Crystal & Space group & System & Method & ΔE$_{sub}$ [eV] \\
\hline
monoclinic La$_2$W$_3$O$_{12}$ & C2/c & Sc dopant on a La site, 1 in every 4 substituted & hybrid DFT (HSE06) & 1.57 \\